We ran ωB97X on TiRuAl2 in F-43m (+1.5% biaxial strain in the (111) plane) and found that its calculated energy band gap is 4.4 eV.
When In3BP4 in Amm2 is calculated with B3PW91, the calculated energy band gap is 1.1 eV.
When LiTaO2 in P6_3/mmc is calculated with DFT (PBEsol), the G_H is 115.4 GPa, the Hill-averaged Young's modulus is 283.2 GPa, the elastic constant C11 is 478.8 GPa, the elastic constant C12 is 119.3 GPa and the elastic constant C13 is 48.84 GPa.
We ran DFT (PBEsol) on Mg2Sc2Mn in I4/mmm (remark: without LO-TO splitting) and found that its highest optical phonon frequency at Γ is 257 cm-1.
When MoPt4 in I4/m is calculated with PET-MAD-S 1.6 (machine-learned potential), the ΔE_f is -0.3 eV per atom.
We ran MACE-MPA-0 (machine-learned potential) on BaSn3O4 in P-62c and found that its mean atomic volume is 20 Å^3/atom.
We ran DFT (PBEsol) on Ti2Zr2CN3 in R-3m (on the lattice of Hf2Zr2CN3) and found that its D(E) averaged from about 0.2 eV below to about 0.2 eV above E_F is 0.377 states/eV per atom.
We ran DFT (PBEsol) on SrCoZn3 in Pm-3m (pressure: 15 GPa) and found that its mean atomic volume is 17 Å^3/atom.
We ran DFT (PBEsol) on PbCd3S4 in Pm (+2.25% biaxial strain in the (001) plane) and found that its harmonic mean of the directional hole effective masses is 0.857 mₑ, its E_strained − E_unstrained is 5.095 meV/atom and its ⟨σ_∥⟩ (tension positive) is 1.434 GPa.
We ran LDA+U on YCuF6 in R-3 and found that its maximum site-projected spin moment is 1.198 μ_B.
We ran rVV10 on C2F6Hg2O6Se2 in P-1 (pressure: 1.5 GPa) and found that its mean atomic volume is 14 Å^3/atom.
We ran r2SCAN meta-GGA on Na3Mn2BiO6 in C2 and found that its maximum site-projected spin moment is 3.666 μ_B.
When ZrTa3CrN5 in R3m is calculated with r2SCAN meta-GGA, the ΔE_f is -1.1 eV per atom.
We ran rVV10 on C2N4O4Te3 in C2/c (uniaxial [100] strain of +2%) and found that its E_strained − E_unstrained is 0.722 meV/atom and its stress along the uniaxial loading direction (positive for tension) is 0.679 GPa.
We ran DD-RSH-CAM on Sc4TeSe5 in C2 (+3.6% uniaxial strain along [100]) and found that its calculated E_g^dir is 1.962 eV.
We ran rev-vdW-DF2 on Pd2S3 in R-3m and found that its mean atomic volume is 17 Å^3/atom.
When BiGaN2 in P3m1 (pressure: 3 GPa) is calculated with PET-OMat-S (machine-learned potential), the mean atomic volume is 16 Å^3/atom.
We ran DD-r2SCANH on P4S9 in P2_1/c (uniaxial [100] strain of -2%) and found that its calculated energy band gap is 4.1 eV.
We ran r2SCAN meta-GGA on Ba2YZrO6 in C2/m (+0.75% biaxial strain in the (010) plane) and found that its reflectance at 589 nm is 5.945 %, its real part of the complex refractive index at 589 nm is 1.642, its extinction coefficient k at 589 nm is 0.053, its real part of the complex refractive index at 193 nm is 2.637 and its extinction coefficient k at 193 nm is 0.887.
We ran rigid-ion Morse (force field) on thortveitite-type Sc2Ge2O7 and found that its mean atomic volume is 13 Å^3/atom.
We ran r2SCAN+rVV10 on TiZrSnS6 in R-3 (R-3 atomic arrangement with 100% mixed pairs) and found that its mean atomic volume is 22 Å^3/atom.
We ran MACE-MPA-0 (machine-learned potential) on Cd5ZnS3Se3 in P3m1 (-1.5% (10-10) biaxial strain) and found that its E_strained − E_unstrained is 2.556 meV/atom and its ⟨σ_∥⟩ (tension positive) is -1.002 GPa.
When Hf2SnS4Se2 in P3m1 is calculated with r2SCAN+D3(BJ), the mean atomic volume is 23 Å^3/atom.
When TiSn3S2Se4Te2 in P3m1 is calculated with r2SCAN+D3(BJ), the crystal density is 5.791 g/cm^3, the mean nearest-neighbor separation is 2.737 angstrom, the length of lattice vector a is 3.728 angstrom, the unit-cell edge length c is 24.76 angstrom and the ⟨d_NN⟩ (Sn site, 6-fold coordination) is 2.728 angstrom.
We ran DFT (PBEsol) on Pb2Hg2ZnSe5 in I-4m2 (at the lattice parameters of Cd2Hg2ZnSe5) and found that its harmonic mean of the directional hole effective masses is 1.072 mₑ.
When Pb2MnGa2O6 in R-3m (pressure: 5 GPa) is calculated with r2SCAN meta-GGA, the length of lattice vector a is 5.759 angstrom, the unit-cell edge length c is 15.44 angstrom, the crystal density is 7.916 g/cm^3, the mean nearest-neighbor separation is 1.925 angstrom and the ⟨d_NN⟩ (Pb site, 9-fold coordination) is 2.762 angstrom.
We ran DFT-LDA on Ta4TiNbFe2 in P4/mmm (remark: doubtful) and found that its magnetocrystalline anisotropy per atom (positive favours an easy axis over an easy plane) is -0.018 meV/atom and its MAE per unit volume (positive for easy-axis anisotropy) is -0.183 MJ/m³.
When BeCd3Zn6S10 in Pm is calculated with r2SCAN meta-GGA, the electron effective mass is 0.20 mₑ.
We ran AM05 on La4PtNi2Pd in Pmm2 and found that its D(E) averaged from about 0.2 eV below to about 0.2 eV above E_F is 0.810 states/eV per atom.
When HgCdSeTe in Pmm2 (Pmm2 order with 67% unlike pairs) is calculated with SOGGA, the mean atomic volume is 31 Å^3/atom.
We ran PBEsol+D3(BJ) on Mg3Cu4Sn in I4/mmm and found that its D(E) averaged from about 0.2 eV below to about 0.2 eV above E_F is 0.258 states/eV per atom.
When TiNb2TaC4 in P2/m is calculated with r2SCAN meta-GGA, the mean atomic volume is 11 Å^3/atom.